Simulation summary

crystal  system  method  remark  thermochemical onset at 0 K [eV]
the gas-phase ion-pair formation e⁻ + B2Cl4 → BCl2BCl⁺ + Cl⁻ + e⁻  parent molecule: diboron tetrachloride  ωB97M-V//ωB97X-D3(BJ)  not checked against measurements  8.67